Calculated properties

- NaSrCdBi (F$\bar{4}$3m): vdW-DF2 cell volume per atom 33.9 Å^3/atom
- delafossite AgAlO2 (R-3m): PET-OMAD-S (machine-learned potential) G$_{Hill}$ 63.15 GPa, aggregate Young's modulus Y (VRH) 168.0 GPa, VRH Poisson's ratio 0.330
- SiGe3N4 (Pm): PET-OMat-S (machine-learned potential) enthalpy of formation -0.23 eV atom⁻¹
- TiCr$_{3}$N$_{4}$ (Pm$\bar{3}$m): hybrid DFT (HSE06) (remark: not the ground state) net spin moment 1.05 Bohr magnetons per atom
- infinite-layer CaCuO$_{2}$: DFT-PBEsol theoretical density 4.907 g cm⁻³, mean nearest-neighbour distance 2.050 Å, unit cell dimension a 3.817 Å, c-axis length 3.149 Å, mean first-shell distance at the Cu site 1.909 Å; vs experiment: a = 3.85, c = 3.16 Å (tetragonal)
- InFeB$_{2}$O$_{6}$ (R$\bar{3}$), +2% axial strain in the [11$\bar{2}$0] direction: MACE-MPA-0 (machine-learned potential) (remark: not the ground state) strain energy E$_{s}$ 2.986 meV atom⁻¹, σ (uniaxial, tension positive) 4.757 GPa
- La$_{2}$CoGe (R3m): BEEF-vdW cell volume per atom 28.8 Å^3/atom
- Al2SiS (I-42d): MS2 (remark: doubtful: it includes the strain energy of another functional's geometry) enthalpy of formation -0.47 eV atom⁻¹